Calculated properties

clean 2×1-reconstructed Si(001) surface, band of the twist of SiH2 bonded to Cl and Si (one mode per cell) at the reacting site after the step SiH3Cl(g) → SiH2Cl* + H* (at the two atoms of one dimer (bare Si and bare Si)), slab model with a cell area of 2.4 nm² by DFT (PBEsol) (remark: not checked against measurements; the product may have lower forms; rough, from few k-points) → infrared intensity per cell, sum of the two in-plane polarizations 12 km/mol
β-phase Si₃N₄ (0001) surface with areal densities of 6.0 NH₂/nm² and 6.0 NH/nm², band of the wag of NH2 bonded to Hf and Si (mixed with the twist of NH2 bonded to Hf and Si; the higher in wavenumber of 2 such; one mode per cell) at the reacting site after the step N-HfCl3* + NH3 → N-HfCl2(NH2)* + HCl (earlier: HfCl4 binds at N-H and loses Cl as HCl), slab model with a cell area of 1.5 nm² by DFT (PBEsol) (remark: not checked against measurements; the product may have lower forms) → infrared intensity I_⊥ (per cell, field perpendicular to the surface plane) 17 km/mol
SiO₂ (amorphous, surface OH: 4.1 nm⁻²), band of the antisymmetric Si-O stretch of O bonded to two Si (one mode per cell) at the reacting site after the step O-SiHCl2* + H2O → O-SiHCl(OH)* + HCl (earlier: SiHCl3 binds at O-H and loses Cl as HCl), slab model with a cell area of 1.5 nm² by r2SCAN+rVV10 (remark: not checked against measurements; one small patch, and a learned potential made the glass; the product may have lower forms) → infrared intensity I_⊥ (per cell, field perpendicular to the surface plane) 220 km/mol
Ge(100)-(2×1) with coadsorbed OH and H (one pair per dimer, all OH along one edge of the dimer row), band of the Ge-O stretch of OH bonded to Ge (one mode per cell) at the reacting site before the step O-H* + MoO2Cl2 → O-MoO2Cl* + HCl, slab model with a cell area of 1.3 nm² by rev-vdW-DF2 (remark: not checked against measurements) → infrared intensity I_⊥ (per cell, field perpendicular to the surface plane) 28 km/mol
hydroxylated α-Al₂O₃(0001) (5.1 terminal OH/nm², 5.1 bridging OH/nm²), band of the bend of OH bonded to three Al (the higher in wavenumber of 2 such; 7 modes per cell), slab model with a cell area of 1.4 nm² by DFT (PBEsol) (remark: not checked against measurements; rough, from few k-points) → infrared intensity per cell, sum of the two in-plane polarizations 1800 km/mol